Computed values

At the HISS level, tetragonal LaPtSn2Si in No. 107 shows a near-Fermi-level density of states (DOS, window half-width ≈ 0.2 eV) of 0.194 states/eV per atom.
According to PET-OMat-S (machine-learned potential), orthorhombic IrGaS in No. 31 has a volume per atom of 16.7 Å³/atom.